Computed values

bare monoclinic-phase HfO2 (001) substrate, surface Hf atom (bonded to 4 O, and to 2 F of the adsorbate; 0.8 Å below the adsorbate-free surface's top heavy atom) beside reacted WF6 (split into F5OW (with O from the slab, on Hf) and F (on Hf)), adsorbate coverage of 0.95 per nm²
functional: r²SCAN+rVV10
remark: the surface is metastable, as it has a lower form; other products may be lower
shortest Hf-O bond distance: 1.91 Å
longest Hf–O bond length: 2.15 Å
length of the shortest hafnium–fluorine bond to the adsorbate: 2.10 Å
maximum bond length r_max(Hf–F_ads): 2.31 Å